Ge substituting for As in NaMgAsO4 in I-4 (1 in 5) was studied in Hartree-Fock, where its net spin moment of the cell equals 1 μB.

A Cr-for-Cd substitution (CrCd) in chalcopyrite cadmium silicon phosphide (1/10 substitution) was studied in DFT (r2SCAN), where its net spin moment of the cell equals 4 μB and its largest spin moment on one atom equals 3.446 μB.

Within TM, a Ga-for-Se substitution (GaSe) (site 1 of 2) in selenium disulfide in P1 (1/12 substitution) is found to have a net spin moment of the cell of 1 μB and a largest spin moment on one atom of 0.185 μB.

A P-for-O substitution (PO) (6-fold site) in Na4NpO5 in I4/m (1/20 substitution) was studied in PBEsol+SOC (remark: doubtful: the moment doesn't fit the electron count, so bands are partly filled on this k-mesh), where its net spin moment of the cell equals 2.412 μB, its largest spin moment on one atom equals 0.966 μB and its largest orbital moment on one atom, in size equals 0.606 μB.

The neutral In vacancy (VIn) (site 1 of 4) in GaIn4N6Sc in Cm (36-atom simulation cell) was studied in DFT-PBEsol, where its net spin moment of the cell equals 3 μB and its largest spin moment on one atom equals 0.549 μB.

A Ca-for-Sn substitution (CaSn) (site 2 of 2) in tin disulfide in R-3m (1/12 substitution) was studied in DFT (LDA) (remark: doubtful: the moment doesn't fit the electron count, so bands are partly filled on this k-mesh), where its net spin moment of the cell equals 1.77 μB and its largest spin moment on one atom equals 0.416 μB.

Within vdW-DF2, Co substituting for Cr in MgCr2Te4 in I41/amd (1 in 8) is found to have a net spin moment of the cell of 21 μB and a largest spin moment on one atom of 2.952 μB.

Sb substituting for S (site 3 of 3) in CsAgTeS3 in P21/c (1 in 12) was studied in PBEsol+D3(BJ) (remark: doubtful), where its net spin moment of the cell equals 0.333 μB and its largest spin moment on one atom equals 0.160 μB.

Ag substituting for Ni in ilmenite NiTiO3 in R-3 (1 in 8) was studied in r2SCAN+rVV10 (remark: not the ground state), where its net spin moment of the cell equals 15 μB and its largest spin moment on one atom equals 1.674 μB.

Within r2SCAN+rVV10, a neutral F interstitial in Y3ScO6 in Cmc21 (40-atom cell) is found to have a net spin moment of the cell of 1 μB and a largest spin moment on one atom of 0.162 μB.

Within DFT (r2SCAN), a Sb-for-Te substitution (SbTe) (next to 5 Ba and 1 Ca) in Ba3CaTe4 in Cmmm (1/16 substitution) is found to have a net spin moment of the cell of 1 μB.

The neutral Cl vacancy (VCl) (site 4 of 6) in BrCl3Sb in P1 (30-atom simulation cell) was studied in r2SCAN+D4, where its net spin moment of the cell equals 1 μB and its largest spin moment on one atom equals 0.196 μB.

A neutral N vacancy (site 5 of 6) in Sc5Al3N8 in P4mm (32-atom cell) was studied in rSCAN (remark: doubtful), where its net spin moment of the cell equals 0.457 μB and its largest spin moment on one atom equals 0.068 μB.

A S-for-F substitution (SF) (2-fold site) in CrF5Rb2 in P4/mmm (1/20 substitution) was studied in DFT-PBEsol (remark: doubtful), where its net spin moment of the cell equals 0.458 μB and its largest spin moment on one atom equals 2.453 μB.

A Si-for-N substitution (SiN) (next to 4 In) in GaIn4N5 in I-4 (1/15 substitution) was studied in r2SCAN+D4, where its net spin moment of the cell equals 1.074 μB and its largest spin moment on one atom equals 0.255 μB.

A neutral N-on-C antisite in NaHCN2 in Pbcm (40-atom cell) was studied in DFT-PBEsol, where its net spin moment of the cell equals 1 μB and its largest spin moment on one atom equals 0.235 μB.

Within HISS, a Cu-for-Co substitution (CuCo) in CoGdNaO6W in P2_1 (1/4 substitution) is found to have a net spin moment of the cell of 38 μB and a largest spin moment on one atom of 6.934 μB.

Within DFT (LDA), an In-for-Cd substitution (InCd) in CdF7TlZr in Cmcm (1/4 substitution) is found to have a net spin moment of the cell of 0.935 μB and a largest spin moment on one atom of 0.762 μB.

A Ga-for-W substitution (GaW) in monoclinic nickel tungstate (1/4 substitution) was studied in r2SCAN+rVV10 (remark: not the ground state), where its net spin moment of the cell equals 5 μB and its largest spin moment on one atom equals 1.582 μB.

The neutral Te vacancy (VTe) in KScSeTe in R3m (28-atom simulation cell) was studied in DFT (r2SCAN) (remark: doubtful: the moment doesn't fit the electron count, so bands are partly filled on this k-mesh), where its net spin moment of the cell equals 1.776 μB and its largest spin moment on one atom equals 0.181 μB.

Li substituting for Hf in 1T-HfS2 in P-3m1 (1 in 9) was studied in DFT (LDA) (remark: doubtful), where its net spin moment of the cell equals 1.004 μB.

A Hf-for-Lu substitution (HfLu) in FrLuS2 in P6_3/mmc (1/8 substitution) was studied in DFT-PBEsol (remark: doubtful), where its net spin moment of the cell equals 0.333 μB and its largest spin moment on one atom equals 0.079 μB.

A Be-for-Al substitution (BeAl) (4-fold site) in brownmillerite dicalcium aluminate (1/8 substitution) was studied in DFT-PBEsol (remark: doubtful: the moment doesn't fit the electron count, so bands are partly filled on this k-mesh), where its net spin moment of the cell equals 0.778 μB and its largest spin moment on one atom equals 0.071 μB.

The neutral Sb vacancy (VSb) in a sheet of F8MgSb2 (33-atom simulation cell) was studied in N12, where its net spin moment of the cell equals 1 μB and its largest spin moment on one atom equals 0.419 μB.

Within DFT (LDA), a Hg-for-Li substitution (HgLi) in CrLiO4Rb in P6_3 (1/6 substitution) is found to have a net spin moment of the cell of 0.999 μB and a largest spin moment on one atom of 0.360 μB.

A neutral Sr interstitial in SrCaMo2O8 in I-4m2 (36-atom cell) was studied in MS-PBEl, where its net spin moment of the cell equals 0.001 μB and its largest spin moment on one atom equals 0.000 μB.

Within DFT (r2SCAN), an Au-for-Mg substitution (AuMg) (site 2 of 2) in clinopyroxene magnesium metagermanate in C2/c (12.5% Au-doped) is found to have a net spin moment of the cell of 1 μB and a largest spin moment on one atom of 0.521 μB.

Within HSE06+D3(BJ), the neutral S vacancy (Vac_S) (site 2 of 8) in Mo2S8VW in P3m1 (36-atom simulation cell) is found to have a net spin moment of the cell of 1 μB and a largest spin moment on one atom of 0.306 μB.

Within DFT-PBEsol, neutral Si on the S site (SiS) (5-fold site) in calcium thiosilicate in Ama2 (28-atom simulation cell) is found to have a net spin moment of the cell of 2 μB and a largest spin moment on one atom of 0.405 μB.

An As-for-S substitution (AsS) in Ag2MgS4Ti in I-4 (1/16 substitution) was studied in TASK, where its net spin moment of the cell equals 1 μB and its largest spin moment on one atom equals 0.287 μB.

The neutral Br vacancy (VBr) in BiBrSr4Te2 in I4/mmm (32-atom simulation cell) was studied in optB88-vdW (remark: doubtful: a missing or small moment may come from starting with too little spin, or none), where its net spin moment of the cell equals 0.000 μB and its largest spin moment on one atom equals 0.000 μB.

A neutral Br interstitial in KNaTeBr6 in P312 (27-atom cell) was studied in TASK, where its net spin moment of the cell equals 1 μB and its largest spin moment on one atom equals 0.395 μB.